{"formula": "R3c Li0.841Na0.159NbO3 with a 180° domain wall on (11-20)", "case": "the Y wall, one random arrangement of 220 sites", "xc": "r²SCAN+rVV10", "average lithium bond length within a domain [Å]": 2.158, "average niobium bond length within a domain [Å]": 2.004, "average sodium bond length within a domain [Å]": 2.288, "avg. Li bond length, DW region [Å]": 2.174, "avg. Nb bond length, DW region [Å]": 1.993, "avg. Na bond length, DW region [Å]": 2.328}
{"formula": "R3c Li0.909Na0.091NbO3 with a 180° domain wall on (11-20)", "case": "the Y wall, one random arrangement of 220 sites", "xc": "r²SCAN+rVV10", "average lithium bond length within a domain [Å]": 2.146, "average niobium bond length within a domain [Å]": 2.004, "average sodium bond length within a domain [Å]": 2.280, "avg. Li bond length, DW region [Å]": 2.162, "avg. Nb bond length, DW region [Å]": 1.992, "avg. Na bond length, DW region [Å]": 2.315}
{"formula": "the 180° domain wall on (10-10) in R3c LiTaO3", "case": "the X wall, at +2% biaxial strain across the polar axis", "xc": "r²SCAN+rVV10", "average lithium bond length within a domain [Å]": 2.188, "average tantalum bond length within a domain [Å]": 1.994, "avg. Li bond length, DW region [Å]": 2.215, "avg. Ta bond length, DW region [Å]": 1.989, "mean Li bond length at the transition state for domain-wall motion [Å]": 2.173, "mean Ta bond length at the transition state for domain-wall motion [Å]": 1.988}